Calculated properties

With HISS, we obtain for a S-on-O substitution in ZnAl<sub>2</sub>O<sub>4</sub> spinel (space group Fd-3m, #227) (1 of 16 replaced) a calculated largest energy gap near the Fermi level of 5.578 eV and a calculated ε(lowest unoccupied) − ε(highest occupied) of 5.578 eV.
With vdW-DF3-opt1, we obtain for the (101) surface of Ca3Al2O6 (space group I4/mmm) (7.2 Å film) an E<sub>vac</sub> − E<sub>VBM</sub> of 5.3 eV.
With DFT (LDA), we obtain for a two-dimensional crystal of Te2 V1 (space group R3m, #160) (3L) a mean density of states in a window of roughly ±0.2 eV centred on E<sub>F</sub> of 0.596 states/eV per atom, a near-E<sub>F</sub> spin polarization of -10.93 % and a maximum spin magnetic moment on a single atom of 0.819 μB.
With HISS, we obtain for the (100) facet of Mn4 P2 U1 (space group P4<sub>2</sub>/mnm, #136) (10.4 Å thick) (remark: doubtful: it includes the strain energy of another functional's geometry) a surface energy γ of 2.3 J m-2.
With DFT-PBEsol, we obtain for Sr12AgPt3 (space group R-3) a calculated energy gap of 0.0 eV.
Calculations on a Pd-on-Ru substitution in Ir1 Ru1 Si2 Y1 (space group I-4m2, #119) (x_Pd = 20%) with DFT-PBEsol yield a mean density of states in a window of roughly ±0.4 eV centred on E<sub>F</sub> of 0.363 states/eV per atom.
With DFT-PBEsol, we obtain for the (110) facet of Pt1 Ta1 (space group P4/mmm, #123) (13.8 Å thick) a workfunction of 4.6 eV.
Calculations on a Cu-on-Ni substitution in Ni1 Se1 (space group R-3m, #166) (1 of 14 replaced) with optB88-vdW yield a mean density of states in a window of roughly ±0.4 eV centred on E<sub>F</sub> of 0.763 states/eV per atom.
Calculations on Li1 O8 Sb3 (space group P2<sub>1</sub>/c, #14) with AM05 yield a calculated largest energy gap near the Fermi level of 1.315 eV and a calculated ε(lowest unoccupied) − ε(highest occupied) of 1.315 eV.
Calculations on a neutral Ag vacancy (site 1 of 2) in MgAg6Al (space group P-6m2) (24-atom cell) with hybrid DFT (HSE06) (remark: doubtful) yield a mean density of states in a window of roughly ±0.4 eV centred on E<sub>F</sub> of 0.271 states/eV per atom.
With optB86b-vdW, we obtain for As substituting for Si in FeAl3Si2 (space group Pbcn) (1 in 8) (remark: doubtful: it includes the strain energy of another functional's geometry) a substitution energy E<sub>sub</sub> of 0.0 eV.
With hybrid DFT (HSE06), we obtain for P substituting for C in Hf3Zr2CN4 (space group I4mm) (1 in 5) a mean density of states in a window of roughly ±0.4 eV centred on E<sub>F</sub> of 0.229 states/eV per atom.
With DFT (LDA), we obtain for Ba1 Ga1 Ge1 H1 (space group P3m1, #156) (remark: doubtful: the gap is so narrow that the bands may be crossed or inverted) a calculated energy gap of 0.1 eV.
Calculations on the (110) facet of Ag1 Hf1 Zn1 (space group I4mm, #107) (10.8 Å thick) with HSE03 yield a workfunction of 4.0 eV.
With OFR2, we obtain for Ta5VSn2 (space group P-4m2) a mean density of states in a window of roughly ±0.4 eV centred on E<sub>F</sub> of 1.069 states/eV per atom.
With DFT (LDA), we obtain for the (10-11) facet of Cu3 Ir2 (space group R-3m, #166) (6.9 Å thick) a mean density of states in a window of roughly ±0.2 eV centred on E<sub>F</sub> of 0.737 states/eV per atom.